formula  space group  system  experiment  functional  calculated smallest direct gap [eV]
α-CaF2  -  +2% isotropic strain within the (111) plane  unstrained CaF2 (fluorite, Fm-3m): smallest direct gap = 11.7 eV (single crystal, Γ15-Γ1 interband transition, above exciton peak, reflection spectra)  GW (G0W0 from PBE)  10.76
rhombohedral BaHgO2  R-3m, #166  -  -  DFT (PBEsol)  2.695
trigonal CaZn2As2  P-3m1, #164  under 2 GPa pressure  -  HSE06@PBE  1.300
tetragonal NiSi3P4  I-42m, #121  +1% isotropic strain within the (001) plane  -  MS2  0.650